Simulation summary

Task: estimate the r²SCAN ΔSCF on r²SCAN+rVV10 geometries result for a surface O atom (bonded to 2 Hf, and to Si of the adsorbate; 0.1 Å above the adsorbate-free surface's top heavy atom) beside reacted SiF4 (split into F3Si (on Hf and O) and F (on Hf)) on pristine (001) facet of m-HfO<sub>2</sub> (at a coverage of 0.95/nm²) (remark: its lab check passed, but had no case like this; the surface is metastable, as it has a lower form; other products may be lower).
Answer: O 1s core-level binding energy (CLBE, from the surface's pre-adsorption vacuum level, aligned to one measured peak) 538.06 eV, ΔE<sub>B</sub>(O 1s) relative to the substrate line 2.01 eV, O 1s XPS shift due to initial-state effects, measured from the substrate's own peak 1.03 eV and final-state component of the O 1s CLS (referenced to the substrate line) 0.98 eV

Task: estimate the RPBE//rev-vdW-DF2 result for the reaction Ir(Me-amd)(CO)2* → Ir(Me-amd)(CO)* + CO* on Ir(111) precovered with 6.2 CH3 per nm² (1.61 nm² cell, Me-amd: N,N'-dimethylacetamidinate) (remark: the reactant is unbound in this method, so this means little).
Answer: reaction barrier measured from the adsorbed reactant 0.26 eV

Q: What does r2SCAN give for an In atom (bonded to 5 O; 3.20 Å from the defect) at an O vacancy holding one H (charge +1; as H on metal; the missing O was bonded to 5 Zn; nearest metals Zn at 1.9 Å, Zn at 2.0 Å, Zn at 2.1 Å, Zn at 2.4 Å and Zn at 2.5 Å) in amorphous InZnO_x (In/Zn = 1/2) (remark: not checked against measurements; a learned potential made the glass; without the cell's charged background, about 0.2 eV higher per unit of positive charge; with the core hole its sign may differ)?
A: The ΔE<sub>B</sub>(In 1s, initial state) with respect to the pristine-film In average is -0.01 eV and the In 1s binding energy shift without final-state effects, relative to the same atom in the absence of the defect is -0.03 eV.

Q: What does RPBE give for silver at the coincidence-lattice interface between the (111) face of Cu and the (110) face of Mo (one impurity atom per 1.11 nm², near-coincidence match of 10:8 surface cells, in-plane rotation 5.3°, misfit accommodated by straining the molybdenum 0.3% and -1.7%) (remark: the same calculation in r2SCAN missed its lab check; an idealized interface, with no sites tried inside the Mo; the conductor would break within itself first)?
A: The ΔW<sub>sep</sub> per solute atom (Rice-Wang), solute on the Mo fracture surface, negative for embrittlement is -0.54 eV.

Q: What does ωB97M-V//ωB97X-D3(BJ) give for the gas-phase dissociative ionization e⁻ + CrO2(OiPr)2 → CrO2(OiPr) + OiPr⁺ (rearranged) + 2 e⁻ (remark: not checked against measurements; the double hybrid and the other functionals disagree)?
A: The 0 K thermochemical limit for the reaction is 8.47 eV.

Task: estimate the r²SCAN+rVV10 result for the reaction Si-C + HCl → Si-Cl + H-C of one molecule with one Si-C bond in a-SiOCN containing 11 at.% H (Si<sub>40</sub>O<sub>40</sub>N<sub>18</sub>C<sub>10</sub>H<sub>14</sub> cell) (for a representative 2.02 Å bond between the Si under attack (bound to 2 O, 2 C) and the leaving-group C (bound to 4 Si, at 100°, 110° and 122° to the bond)) (remark: this method missed its lab check on reaction energies; the glass is a bond-switching model; other bonds change too).
Answer: reaction Gibbs energy at 25 °C and 1 bar partial pressure of each gas -0.37 eV, reaction Gibbs energy at 400 °C and 1 bar partial pressure of each gas 0.24 eV and reaction Gibbs energy at 900 °C and 1 bar partial pressure of each gas 1.01 eV

Task: estimate the LAK on r²SCAN geometries result for a Ga atom (bonded to 5 O; 2.89 Å from the defect) at interstitial H (charge +1; as a hydroxyl; nearest metals Ga at 2.5 Å, Ga at 2.6 Å, Ga at 2.8 Å, Ga at 2.9 Å and In at 3.1 Å) in amorphous In-Ga oxide (In:Ga = 1:2) (remark: such values missed their lab check; a learned potential made the glass; includes a lasting rearrangement of the glass).
Answer: ⁷¹Ga QCC (C_Q) 11.2 MHz

Q: What does HSE06 give for the fluorine–lithium complex (F<sub>O</sub>–Li<sub>Ga</sub>) in monoclinic gallium sesquioxide (charge +1, spin 1, on the Ga site with 4 O at a mean 1.84 Å and the O site with 3 Ga at a mean 1.91 Å, about Cs symmetry, nucleus: Ga with 4 O at 1.83 to 1.86 Å, 3.27 Å from the atom with the most spin)?
A: The integrated spin magnetization in the atom's Voronoi volume is -0.004 electrons, the s-projected spin magnetization within the atom's PAW sphere is -0.002 electrons, the integrated p spin density inside the atomic PAW sphere is -0.003 electrons and the d contribution to the site's PAW-sphere spin magnetisation is 0.001 electrons.

Q: What does HSE06 give for the germanium–carbon complex (Ge<sub>C</sub>–C<sub>i</sub>) in diamond (carbon) (charge -1, spin 1/2, about Cs symmetry, nucleus: C with 4 C at 1.44 to 1.58 Å, 2.22 Å from the atom with the most spin, mean of 2 alike)?
A: The A<sub>iso</sub>(¹³C) is 68.0 MHz, the dipolar part of the ¹³C hyperfine interaction, (A∥ − A<sub>iso</sub>)/2 is 5.35 MHz, the integrated spin magnetization in the atom's Voronoi volume is 0.040 electrons, the s-projected spin magnetization within the atom's PAW sphere is 0.009 electrons and the integrated p spin density inside the atomic PAW sphere is 0.024 electrons.

Q: What does HSE06 give for Ga_i near the a-Al<sub>2</sub>O<sub>3</sub>/a-InGa<sub>3</sub>Zn<sub>2</sub>O<sub>8</sub> interface (depth 1.8 Å in amorphous InGa<sub>3</sub>Zn<sub>2</sub>O<sub>8</sub> measured from interface 1, bonds to 4 O in the +3 charge state and to 3 O and 1 Zn in the +1 state) (remark: one site in one model; the glass itself may hold the carrier; includes a wider rearrangement of the stack; not converged with the cell's size; an unsure charge correction; its depth differs with its charge; this method missed its lab check; includes rebonding)?
A: The ΔQ (+3/+1) is 20.3 amu^½ Å.

Q: What does r²SCAN ΔSCF on r²SCAN+rVV10 geometries give for a surface O atom (bonded to H and 2 Zn; 0.2 Å above the adsorbate-free surface's top heavy atom) beside intact adsorbed SiMe2(NMe2)2 on (0001) face of wurtzite-structure ZnO after hydroxylation, carrying 5.6 OH bridges per nm² (at a coverage of 0.92/nm²) (remark: its lab check passed, but had no case like this; the slab has an unscreened polarization field; the slab's own field lowers the top's lines by roughly 0.2 eV against the substrate's; a bond of the surface opens)?
A: The O 1s core-level binding energy (CLBE, from the surface's pre-adsorption vacuum level, aligned to one measured peak) is 533.88 eV, the ΔE<sub>B</sub>(O 1s) relative to the substrate line is 0.60 eV and the O 1s XPS shift due to initial-state effects, measured from the substrate's own peak is -0.37 eV.

Task: estimate the HSE06 result for the zinc–cobalt complex (Zn<sub>Si</sub>–Co<sub>i</sub>) in diamond cubic elemental silicon (Fd-3m) (charge 0, spin 1/2, about Cs symmetry, nucleus: Si with 3 Si at 2.33 to 2.35 Å, 1 Co at 2.59 Å and 1 Zn at 2.60 Å, 2.59 Å from the atom with the most spin) (remark: the ground state is unsure; may be spin-contaminated).
Answer: integrated spin magnetization in the atom's Voronoi volume -0.245 electrons, s-projected spin magnetization within the atom's PAW sphere -0.009 electrons and integrated p spin density inside the atomic PAW sphere -0.103 electrons